DFT results

β-Si3N4(0001) (6.0 OH/nm², 6.0 NH/nm²) after uptake of 4.0 HCl/nm², removal of one surface atom as SiCl4(g), 1.50 nm² surface cell / RPBE//r²SCAN+rVV10 (remark: not checked against measurements; a rebuilt layer, which a real surface needn't reach; an upper bound; the starting surface has a lower form) / removal energy at the easiest site found, with any ligands taken from the surface: 2.91 eV
Nb(110) surface carrying 13.0 adsorbed hydrogen atoms per nm², with no termination before adsorption, removal of one surface atom as Nb(g), 0.92 nm² surface cell / RPBE//r²SCAN+rVV10 (remark: not checked against measurements; an upper bound) / removal energy at the easiest site found, with any ligands taken from the surface: 7.98 eV
Si(111)-(2×2) with adatoms and rest atoms and 7.8 HCl nm⁻² adsorbed on the initially clean surface, removal of one surface atom as SiCl2(g), 1.53 nm² surface cell / HSE06//r²SCAN+rVV10 (remark: not checked against measurements; a rebuilt layer, which a real surface needn't reach; an upper bound) / removal energy at the easiest site found, with any ligands taken from the surface: 1.06 eV
(2×1) O/W(110) surface (1/2 ML O in 3-fold hollows) with an additional 10.6 adsorbed Cl per nm², removal of one surface atom as WOCl4(g), 1.13 nm² surface cell / rev-vdW-DF2//r²SCAN+rVV10 (remark: not checked against measurements; a rebuilt layer, which a real surface needn't reach; an upper bound) / removal energy at the easiest site found, with any ligands taken from the surface: 3.46 eV
initially bare Si0.5Ge0.5(100), with buckled dimers (p(2×2)), after adsorbing 13.1 F per nm², removal of one surface atom as SiF3(g), 1.23 nm² cell / RPBE//r²SCAN+rVV10 (remark: not checked against measurements; a rebuilt layer, which a real surface needn't reach; an upper bound; one random arrangement of the alloy) / removal energy at the easiest site found, with any ligands taken from the surface: 2.36 eV
initially bare Rh(100), after adsorbing 7.0 S per nm², removal of one surface atom as Rh(g), 1.15 nm² cell / r²SCAN+rVV10 (remark: not checked against measurements; an upper bound; its electronic state is in doubt; r2SCAN+rVV10's magnetism here may be an artefact) / removal energy at the easiest site found, with any ligands taken from the surface: 7.25 eV
SnO2(110) (rutile, initially clean) + 4.7 HF(ads) per nm², removal of one surface atom as SnF4(g), 1.29 nm² surface cell / RPBE//r²SCAN+rVV10 (remark: not checked against measurements; an upper bound; sensitive to the slab's thickness) / removal energy at the easiest site found, with any ligands taken from the surface: 4.58 eV
H-terminated 4H-SiC(0001) (one H per top Si) with 1.0 H per nm² replaced by Cl, removal of one surface atom as SiCl(g), 0.98 nm² surface cell / rev-vdW-DF2//r²SCAN+rVV10 (remark: not checked against measurements; an upper bound; on the hexagonally stacked one of this polytype's two terraces) / removal energy at the easiest site found, with any ligands taken from the surface: 9.25 eV
AlN(0001) with every outermost Al singly capped (OH:H2O = 3:1), after adsorptive uptake of 8.0 HF nm⁻², removal of one surface atom as NH3(g), 1.00 nm² surface cell / rev-vdW-DF2//r²SCAN+rVV10 (remark: not checked against measurements; a rebuilt layer, which a real surface needn't reach; an upper bound; the polar slab has an unscreened field; the starting surface has a lower form) / removal energy at the easiest site found, with any ligands taken from the surface: 1.93 eV
F adsorbed on clean GaAs(110), coverage 5.9 nm⁻², removal of one surface atom as GaF(g), 1.35 nm² surface cell / rev-vdW-DF2//r²SCAN+rVV10 (remark: not checked against measurements; a rebuilt layer, which a real surface needn't reach; an upper bound) / removal energy at the easiest site found, with any ligands taken from the surface: 1.91 eV
initially bare Co(0001), after adsorbing 14.3 Cl per nm², removal of one surface atom as CoCl2(g), 0.63 nm² cell / r²SCAN+rVV10 (remark: not checked against measurements; a rebuilt layer, which a real surface needn't reach; an upper bound) / removal energy at the easiest site found, with any ligands taken from the surface: 1.07 eV
initially bare Cu2O(111), after adsorbing 2.4 HBr per nm², removal of one surface atom as CuBr(g), 1.24 nm² cell / HSE06//r²SCAN+rVV10 (remark: not checked against measurements; a rebuilt layer, which a real surface needn't reach; an upper bound) / removal energy at the easiest site found, with any ligands taken from the surface: 2.28 eV